[HSE06] In2Al3Ga3P6Sb2 (Cm): calculated E_g = 0.60 eV
[rSCAN] Al4N3P (Amm2): calculated E_g = 0.00 eV
[TASK] Sr3PbO4 (Pm-3m): calculated E_g = 2.47 eV
[PBEsol] In3Al2BAs6 (P3m1): calculated E_g = 0.00 eV
[SCAN0] chalcopyrite cadmium germanium diphosphide: calculated E_g = 2.63 eV; vs expt.: band gap 1.8 eV
[LAK] Cu5AuSn2 (Amm2): calculated E_g = 0.00 eV
[r²SCAN+D3(BJ)-ATM+SOC] C4N5S3 (P-1): calculated E_g = 0.00 eV
[r2SCAN] Ta2TiWCo8 (P-4m2), at 6 GPa: calculated E_g = 0.00 eV